Computed values

With HSE06+BSE, we obtain for hexagonal In2GaAlO6 (#187) (P = 10 GPa) a refractive index at 589 nm with excitons of 1.944. With optB86b-vdW, we obtain for TiHf3B4 (Pmm2) a density of states within about 0.2 eV of the Fermi level of 0.593 states/eV per atom. With DFT (PBEsol), we obtain for orthorhombic Pt5Al (#65) a density of states within about 0.2 eV of the Fermi level of 0.817 states/eV per atom, a shear modulus (Hill average) of 86.53 GPa, a Young's modulus (Hill average) of 233.9 GPa, a Poisson's ratio (Hill average) of 0.352, a longitudinal speed of sound in a polycrystal of 4.482 km/s and a transverse speed of sound in a polycrystal of 2.143 km/s. Calculations on Sr2MgBi2 (Cmc21) with r2SCAN meta-GGA yield a lowest optical phonon at the zone centre (negative if imaginary) of 46.56 cm⁻¹, a mean lattice thermal conductivity at 300 K of 1.500 W/(m K) and a mean lattice thermal conductivity at 300 K with a single isotope of each element of 1.506 W/(m K).